| compound | symmetry | system | functional | result |
|---|---|---|---|---|
| MgYSc2O | P4/mmm | - | SCAN | formation energy -1.3 eV per atom |
| CsNa2RhCl6 | R-3, No. 148 | at a pressure of 8 GPa | PBEsol | volume 21 Å³ per atom |
| Cs2K2ZnP2 | R-3m, No. 166 | (11-20)-plane biaxial strain: -0.75% | PET-MAD-S 1.6 (machine-learned potential) | energy relative to the unstrained cell 0.441 meV/atom; mean in-plane stress, positive in tension -0.253 GPa |
| La2Hf2O7 | C2/m, No. 12 | in the unit cell of La2Ti2O7 | r2SCAN | mean distance to the nearest neighbour 2.004 Å; mean distance from the Hf site to its 4 nearest neighbours 1.944 Å |